Calculated properties

We ran PBE on Ho3Fe4Ga2Si2 [Immm, No. 71] and found that its formation enthalpy is -0.42 eV per atom. We ran PBE+D3(BJ) on PtSSe [P-3m1, No. 164] (ordering with P-3m1 symmetry, 25% of pairs unlike) and found that its computed band-gap energy is 0.00 eV.